Formula; Symmetry; Case; Method; Remark; Solute–vacancy binding energy (positive = attractive) [eV]
NiSi2; Fm-3m; Ag migration by the vacancy mechanism, starting from Ag on Ni's site and a vacancy of Ni, whose lowest pair has Ag moved to Si's site; RPBE on r2SCAN geometries; "not checked against measurements; the host rearranges differently round the pair and the lone vacancy"; 0.86
TaN; P-62m, #189; In diffusion by exchange with a vacancy, on the Ta sublattice, in a pair with one Ta vacancy; optB86b-vdW on r2SCAN geometries; "not checked against measurements; may not be converged with the cell's size"; -0.28
AuAl2; Fm-3m; Sn migration by the vacancy mechanism, on Al's site, paired with a vacancy of Al; DFT-r2SCAN; not checked against measurements; 0.33
RhSi; Pnma; Ir migration by the vacancy mechanism, starting from Ir on Si's site and a vacancy of Si, whose lowest pair has Ir moved to Rh's site, axes b < a < c; PBEsol on r2SCAN geometries; "not checked against measurements; may not be converged with the cell's size; the host rearranges differently round the pair and the lone vacancy"; 0.59
HfC; Fm-3m, #225; Sb diffusion by exchange with a vacancy, on the Hf sublattice, in a pair with one Hf vacancy; DFT-r2SCAN; not checked against measurements; 1.94
PtAl2; Fm-3m; Cd migration by the vacancy mechanism, on Al's site, paired with a vacancy of Al; PBEsol on r2SCAN geometries; not checked against measurements; 0.12
TiAl3; I4/mmm, #139; Be diffusion by exchange with a vacancy, on the Al sublattice, in a pair with one Al vacancy; optB86b-vdW on r2SCAN geometries; "not checked against measurements; the host rearranges differently round the pair and the lone vacancy; in the lowest pair an atom of Ti has filled the Al vacancy and left its own site empty"; 0.16
W2C; P-31m, #162; Os diffusion by exchange with a vacancy, on the W sublattice, in a pair with one W vacancy; optB86b-vdW on r2SCAN geometries; not checked against measurements; 0.38
ZrSi2; Cmcm, #63; Ir diffusion by exchange with a vacancy, on Zr's site, paired with a Zr vacancy, axes c < a < b; PBEsol on r2SCAN geometries; not checked against measurements; 0.05
MoN; Pnma; Re migration by the vacancy mechanism, on Mo's site, paired with a vacancy of Mo, axes b < c < a; DFT-r2SCAN; "not checked against measurements; the perfect host can distort, which makes this less sure"; 0.21
IrAl; Pm-3m, #221; Co diffusion by exchange with a vacancy, on the Al sublattice, in a pair with one Al vacancy; DFT-r2SCAN; "not checked against measurements; the ideal crystal is unstable in this method"; -0.18
NbN; P-6m2, #187; Mn diffusion by exchange with a vacancy, on the Nb sublattice, in a pair with one Nb vacancy; DFT-r2SCAN; not checked against measurements; 0.22
Ta2C; P-3m1; Be migration by the vacancy mechanism, on Ta's site, paired with a vacancy of Ta; PBEsol on r2SCAN geometries; not checked against measurements; 1.03
RuAl; Pm-3m, #221; Ca diffusion by exchange with a vacancy, on the Ru sublattice, in a pair with one Ru vacancy; DFT-r2SCAN; not checked against measurements; 0.43
VN; P-6m2; Ag migration by the vacancy mechanism, on N's site, paired with a vacancy of N; RPBE on r2SCAN geometries; "not checked against measurements; the host rearranges differently round the pair and the lone vacancy"; 0.91
RuSi; Pm-3m, #221; Al diffusion by exchange with a vacancy, on the Ru sublattice, in a pair with one Ru vacancy; DFT-r2SCAN; "not checked against measurements; may not be converged with the cell's size"; 0.25
NiAl; Pm-3m, #221; K diffusion by exchange with a vacancy, on the Ni sublattice, in a pair with one Ni vacancy; RPBE on r2SCAN geometries; "not checked against measurements; may not be converged with the cell's size"; 0.26
Ti3SiC2; P63/mmc; Mn migration by the vacancy mechanism, on Si's site, paired with a vacancy of Si; optB86b-vdW on r2SCAN geometries; not checked against measurements; -0.03
Ti2CN; I4_1/amd, #141; Ir diffusion by exchange with a vacancy, ordered alloy, substitutional on the Ti site, paired with a Ti vacancy; RPBE on r2SCAN geometries; not checked against measurements; 0.38
WC; P-6m2; Zn migration by the vacancy mechanism, on W's site, paired with a vacancy of W; RPBE on r2SCAN geometries; not checked against measurements; 0.58
MoP; P-6m2, #187; Ga diffusion by exchange with a vacancy, on the Mo sublattice, in a pair with one Mo vacancy; RPBE on r2SCAN geometries; "not checked against measurements; a structure wasn't relaxed in its final electronic state"; 0.43
Ni2Al3; P-3m1, #164; Sc diffusion by exchange with a vacancy, Sc substituting for Ni together with an Ni vacancy as the initial state, whose lowest-energy solute-vacancy complex places Sc on an Al site; optB86b-vdW on r2SCAN geometries; "not checked against measurements; may not be converged with the cell's size; the host rearranges differently round the pair and the lone vacancy"; 1.45
RuTi; Pm-3m, #221; Ca diffusion by exchange with a vacancy, Ca substituting for Ru together with an Ru vacancy as the initial state, whose lowest-energy solute-vacancy complex places Ca on an Ti site; PBEsol on r2SCAN geometries; "not checked against measurements; a structure wasn't relaxed in its final electronic state; may not be converged with the cell's size; the host rearranges differently round the pair and the lone vacancy"; 0.22
ZrC; Fm-3m, #225; Rh diffusion by exchange with a vacancy, on the C sublattice, in a pair with one C vacancy; DFT-r2SCAN; not checked against measurements; 0.29
TiSi2; Cmcm, #63; Sb diffusion by exchange with a vacancy, on the Si site, paired with a V_Si, axes a < c < b; optB86b-vdW on r2SCAN geometries; not checked against measurements; 0.77
Ti; P63/mmc; Os migration by the vacancy mechanism, on Ti's site, paired with a vacancy of Ti; optB86b-vdW on r2SCAN geometries; not checked against measurements; 0.30
OsAl; Pm-3m; Si migration by the vacancy mechanism, starting from Si on Os's site and a vacancy of Os, whose lowest pair has Si moved to Al's site; optB86b-vdW on r2SCAN geometries; "not checked against measurements; the host rearranges differently round the pair and the lone vacancy"; 0.90
Ni2Si; Pnma; Li migration by the vacancy mechanism, on Ni's site, paired with a vacancy of Ni, axes b < a < c; optB86b-vdW on r2SCAN geometries; not checked against measurements; 0.11
TiN; Fm-3m; Be migration by the vacancy mechanism, on Ti's site, paired with a vacancy of Ti; DFT-r2SCAN; not checked against measurements; 0.13
TaC; Fm-3m; Cd migration by the vacancy mechanism, on Ta's site, paired with a vacancy of Ta; RPBE on r2SCAN geometries; not checked against measurements; -0.05
TiB2; P6/mmm; Ir migration by the vacancy mechanism, on Ti's site, paired with a vacancy of Ti; DFT-r2SCAN; "not checked against measurements; may not be converged with the cell's size"; 0.87
MoC; P-6m2; Ge migration by the vacancy mechanism, on Mo's site, paired with a vacancy of Mo; optB86b-vdW on r2SCAN geometries; not checked against measurements; 0.61